When a neutral B-on-As antisite in Nb5B2As (Fmmm) (32-atom cell) is calculated with HSE12s, the density of states N(E) averaged over approximately E_F ± 0.4 eV is 0.236 states/eV per atom.